Computed values

* InGaZnO₄ with an amorphous structure, O atom (bonded to 1 In, 1 Ga and 1 Zn; 3.30 Å from the defect) at interstitial H (charge -1; as a hydroxyl; nearest metals Ga at 2.4 Å, Zn at 2.6 Å, In at 2.8 Å, Ga at 3.1 Å and Zn at 3.3 Å): LAK on r²SCAN geometries (remark: such values missed their lab check; a learned potential made the glass; metals trap two of the electrons, and in HSE06 such forms are almost never as stable as charge +1; includes a lasting rearrangement of the glass) ¹⁷O quadrupolar coupling constant C_Q -4.31 MHz